Simulation summary

formula; space group; system; lab value; method; electron affinity (EA) [eV]
rhombohedral CdS (cadmium(II) sulfide); R3m; (11-20) face, thickness t = 6.2 Å; CdS (P63mc): electron affinity 4.5 eV; DFT-r2SCAN; 3.91
rhombohedral ordered Ba0.5Sr0.5Cl2 (11-20); R-3m; thickness t = 7.5 Å; -; PBEsol+D3(BJ); 1.51
trigonal MgCd3Se3Te (11-20); P3m1; thickness t = 4.4 Å; -; DFT-HSE06; 3.26
RuSe2; Pa-3; (001) surface, 6.0 Å film; -; HSE06@PBE; 4.10